Task: estimate the PET-OMat-S (machine-learned potential) result for ScNbCo4 [F-43m] (+2% biaxial strain in the (110) plane) (remark: without LO-TO splitting).
Answer: highest zone-center phonon frequency 321 cm⁻¹

Q: What does PET-OMat-S (machine-learned potential) give for CuYOS [P4/nmm, No. 129]?
A: The volume is 15.3 Å³ per atom.

Q: What does r2SCAN+SOC give for Pt3Tl [Pm-3m]?
A: The volume is 16.7 Å³ per atom.

Q: What does DFT-PBEsol give for Ni₂HfMg [Cmmm, No. 65]?
A: The volume is 15.0 Å³ per atom.